DFT results

Q: What does PET-MAD-S 1.6 (machine-learned potential) give for intermetallic Nb₃Cu₂ (I4/mmm)?
A: The formation enthalpy is 0.06 eV per atom.